Computed values

## AgIn(SeO3)2 in Pnma
DFT (r2SCAN) results
electron density of states mass: 0.93 m_e
effective density of conduction states at 300 K: 2.2e+19 per cm³
distance to the next conduction band: 0.14 eV
hole mass: 5.9 m_e
hole density of states mass: 11 m_e
effective density of valence states at 300 K: 9.5e+20 per cm³

## Na3Cr3VO8 in C2, No. 5
r²SCAN+U results
electron density of states mass: 6.2 m_e
effective density of conduction states at 300 K: 3.9e+20 per cm³
distance to the next conduction band of its spin: 0.02 eV
hole mass: 14 m_e
hole density of states mass: 9.6 m_e
effective density of valence states at 300 K: 7.5e+20 per cm³

## Li2Mg3PuO6 in C2/m, No. 12
DFT (r2SCAN) results
electron density of states mass: 9.8 m_e
effective density of conduction states at 300 K: 7.7e+20 per cm³
distance to the next conduction band of its spin: 0.53 eV
distance to the conduction bottom of the other spin: 1.05 eV
hole mass: 9.6 m_e
hole density of states mass: 5.9 m_e

## SrMnPoO6 in P312, No. 149
DFT (r2SCAN) results
electron density of states mass: 1.1 m_e
effective density of conduction states at 300 K: 2.7e+19 per cm³
distance to the next conduction band of its spin: 0.57 eV
hole mass: 16 m_e
hole density of states mass: 10 m_e
effective density of valence states at 300 K: 8.2e+20 per cm³

## AgCrZrS4 in Imma, No. 74
DFT (r2SCAN) results
electron density of states mass: 0.56 m_e
effective density of conduction states at 300 K: 1.1e+19 per cm³
distance to the next conduction band of its spin: 0.02 eV
hole mass: 0.99 m_e
hole density of states mass: 1.3 m_e
effective density of valence states at 300 K: 3.8e+19 per cm³

## Na2MgZrS4 in P2/m, No. 10
DFT (r2SCAN) results
electron density of states mass: 1.1 m_e
effective density of conduction states at 300 K: 3.1e+19 per cm³
distance to the next conduction band: 1.39 eV
hole mass: 1.1 m_e
hole density of states mass: 2.4 m_e
effective density of valence states at 300 K: 9.4e+19 per cm³

## Rb4BeBr6 in Cm, No. 8
r²SCAN+rVV10 results
electron density of states mass: 0.39 m_e
effective density of conduction states at 300 K: 6e+18 per cm³
distance to the next conduction band: 1.75 eV
hole mass: 9.1 m_e
hole density of states mass: 13 m_e
effective density of valence states at 300 K: 1.2e+21 per cm³

## Cs3NbTeS3 in R3m
r²SCAN+rVV10 results
electron density of states mass: 2.2 m_e
effective density of conduction states at 300 K: 8.2e+19 per cm³
distance to the next conduction band: 0.00 eV
hole mass: 22 m_e
hole density of states mass: 24 m_e
effective density of valence states at 300 K: 3e+21 per cm³

## SrAsO3 in Cm
DFT (r2SCAN) results
electron density of states mass: 2.5 m_e
effective density of conduction states at 300 K: 9.9e+19 per cm³
distance to the next conduction band: 0.72 eV
hole mass: 3.3 m_e
hole density of states mass: 12 m_e
effective density of valence states at 300 K: 9.9e+20 per cm³

## RbAgZnTe2 in Cmme, No. 67
r²SCAN+rVV10 results
electron density of states mass: 1.5 m_e
effective density of conduction states at 300 K: 4.7e+19 per cm³
distance to the next conduction band: 0.69 eV
hole mass: 0.73 m_e
hole density of states mass: 1.3 m_e
effective density of valence states at 300 K: 3.8e+19 per cm³

## Tl2SI6 in Fm-3m
r²SCAN+rVV10 results
electron density of states mass: 0.45 m_e
effective density of conduction states at 300 K: 7.6e+18 per cm³
distance to the next conduction band: 1.65 eV
hole mass: 0.85 m_e
hole density of states mass: 5.2 m_e
effective density of valence states at 300 K: 3e+20 per cm³

## KLiMgS2 in I-4m2
DFT (r2SCAN) results
electron density of states mass: 0.32 m_e
effective density of conduction states at 300 K: 4.6e+18 per cm³
distance to the next conduction band: 0.79 eV
hole mass: 1.3 m_e
hole density of states mass: 3.3 m_e
effective density of valence states at 300 K: 1.5e+20 per cm³